Computed values

Within HSE06, LuAlF6 in Fm-3m is found to have a formation energy of -4.00 eV/atom.

BeAg2Cl4 in I-42m was studied in r2SCAN, where its formation energy equals -1.04 eV/atom.

Within r2SCAN+D3(BJ), B4Te3SeS4 in P1 is found to have a formation energy of -0.18 eV/atom.

Cd3Zn2S2Te3 in Imm2 was studied in LDA (remark: doubtful: it includes the strain energy of another functional's geometry), where its formation energy equals -0.49 eV/atom.